Computed values

Q: What does r2SCAN+D3(BJ)-ATM give for neutral Sn on the Se site (7-fold site) in Sn₂SrCs₂Se₄ (C2/m, monoclinic) (27 atoms/cell)?
A: The net spin moment of the cell is 2 μB and the largest spin moment on one atom is 0.641 μB.